Simulation summary

| Crystal | Space group | Case | Functional | Remark | Change in rigid work of separation per Ta atom relative to the pure crystal [eV] | Theoretical cohesive strength for rigid-block separation [GPa] | Change in peak cohesive stress (σ_max − σ_max,pure)/σ_max,pure [%] |
|---|---|---|---|---|---|---|---|
| Cu | Fm3̄m, cubic | decohesion at a (100) layer of tantalum atoms substituting for copper, 1 Ta per 4 primitive in-plane unit cells (planar density 3.92 × 10¹⁴ cm⁻²), electrically neutral cell, fracture plane between layers initially 1.79 Å apart | r²SCAN | not checked against measurements | 0.69 | 25.6 | 8.7 |